r²SCAN predicts that K3I2Br in P-3m1 has an energy of formation of -1.8 eV/atom.
r2SCAN+rVV10 predicts that Zr10Sn3Bi3 in P-62m has a width of the hyperbolic range of photon energy of 0.00 eV, a chroma C* of 6, a lightness L* of 76, a redness a* of -3, a yellowness b* of 5 and a least plasma energy over polarisations of 1.33 eV.
r2SCAN+rVV10 predicts that LaNdSe3 in Pnma has a lattice thermal conductivity along a at 300 K by the Boltzmann equation in r2SCAN of 2.04 W/(m K), a lattice thermal conductivity along b at 300 K by the Boltzmann equation in r2SCAN of 3.06 W/(m K), a lattice thermal conductivity along c at 300 K by the Boltzmann equation in r2SCAN of 1.49 W/(m K), a free path beyond which half of the heat is carried at 300 K by the Boltzmann equation in r2SCAN of 15.9 nm, a mean lattice thermal conductivity with one isotope of each element at 300 K by the Boltzmann equation in r2SCAN of 2.23 W/(m K) and a share of the heat-carrying phonons' scattering that is by four-phonon collisions at 300 K by the Boltzmann equation in r2SCAN of 5.6 %.
r2SCAN with independent particles and HSE06's gap, where absorption reaches 1 per μm gives BaAl2O(BO3)2 in R32 (gap: HSE06, wavelength: 420, thickness: 500) (remark: 0.41 eV above the gap) a photon energy at which absorption reaches 1 per μm of 6.79 eV.
the Boltzmann equation for a metal (r2SCAN, scaled by Ziman's formula, with PBEsol's spin-orbit correction) predicts that W3B2 in Cmmm (spin-orbit: if heavy) has a phonon-limited resistivity at 77 K by Ziman's formula in r2SCAN, with any correction for spin-orbit coupling of 2.31 μΩ cm.
r2SCANh predicts that K3SbO4 in P2/c has a volume of 16 Å³/atom.
Boltzmann equation in the hybrid HSE06 predicts that Gd3InO6 in R-3 (temperature: 300) has a mean width of the phonons, as a share of their frequency, at 300 K by the Boltzmann equation in HSE06 of 1.86 % and a share of the lattice thermal conductivity that is tunnelling between modes at 300 K by the Boltzmann equation in HSE06 of 4.73 %.
r²SCAN gives the (10-10) face of Hf3Sn in P63/mmc a work function of 4.1 eV.
HSE gives La4MnOS6 in P63mc a calculated band gap of 3.1 eV.
Boltzmann equation in the hybrid HSE06 gives PbBAsO5 in P31 (temperature: 300) a mean lattice thermal conductivity at 300 K by the Boltzmann equation in HSE06 of 1.15 W/(m K), a lattice thermal conductivity in its worst direction at 300 K by the Boltzmann equation in HSE06 of 0.61 W/(m K), a ratio of the best direction's lattice thermal conductivity to the worst's at 300 K by the Boltzmann equation in HSE06 of 3.64, a mean width of the phonons, as a share of their frequency, at 300 K by the Boltzmann equation in HSE06 of 5.81 % and a share of the lattice thermal conductivity that is tunnelling between modes at 300 K by the Boltzmann equation in HSE06 of 39.04 %.
an independent-particle absorption spectrum (r2SCAN, shifted to HSE06's gap) predicts that dolomite-type MgSn(BO3)2 has a calculated height of the onset of absorption above the band gap of 0.12 eV, a birefringence at 589 nm of 0.083 and a refractive index at 589 nm of 1.76.
r²SCAN gives Cu3TaSe2S2 in Cmm2 an energy of formation of -0.7 eV/atom.
r2SCAN with the gap of HSE06, with independent particles predicts that α-BiTaO4 (gap: HSE06, wavelength: 1550, height: 310) has a highest principal refractive index at 1550 nm of 2.25.
r2SCAN+rVV10 predicts that the (211) face of W2Si in I4/mcm has a work function of 4.7 eV.
HSE predicts that CuAlSeS in I212121 has a lattice thermal conductivity in its best direction at 300 K by the Boltzmann equation in HSE06 of 5.06 W/(m K) and a rise in the lattice thermal conductivity in HSE06 at 300 K with one isotope of each element of 0.61 %.
r2SCAN+rVV10, with independent particles gives ZrCoP in Pnma a film's extinction coefficient k at 193 nm of 2.17 and a film's refractive index n at 193 nm of 2.29.
r²SCAN gives the (2-1-19) face of Y8ZrN6 in R-3 a work function of 2.6 eV.
r²SCAN gives the (001) face of Zr3ZnO in Cmcm a surface energy of 1.9 J/m2.
r2SCAN+D4 gives the (20-1) surface of Sb2AsS2 in C2/m an ionization energy of 4.5 eV.
r2SCAN+rVV10 predicts that Ca3MgSe4 in P4/mmm has a density of 3.90 g/cm³, an energy above competing phases of 35 meV/atom and a cohesive energy of 4.49 eV/atom.
r2SCAN+U gives Cu2Mg3(AsO4)4 in P1 a bulk modulus of 52 GPa.
r2SCAN+rVV10 gives KTbCdTe3 in Cmcm a density of 5.68 g/cm³ and an energy above competing phases of 21 meV/atom.
r2SCAN+rVV10 predicts that the (11-22) face of BaSn2 in P-3m1 has a surface energy of 0.6 J/m2.
r²SCAN gives the (111) face of CaFe4Al8 in I4/mmm a surface energy of 1.6 J/m2.
r²SCAN gives Rb2NaBiF6 in Fm-3m an energy of formation of -2.8 eV/atom.
r²SCAN gives cristobalite-type BAsO4 an electronic permittivity by r2SCAN of 2.89.
r2SCAN+rVV10 predicts that the (10-11) face of KScS2 in R-3m has a surface energy of 0.7 J/m2.
r²SCAN predicts that Ti3Ga2Al3 in Pmmm has a volume of 16 Å³/atom.
r²SCAN predicts that Tb5AsSe5 in C2/m has a bulk modulus of 69 GPa.
r²SCAN predicts that the (0001) face of ZrNi3Ga2 in P63/mmc has a work function of 4.4 eV.
r²SCAN predicts that Mo3Fe3C in Fd-3m has a net moment of 1.1 μB/atom.
HSE gives SrPbGeO4 in P212121 a calculated band gap of 4.8 eV.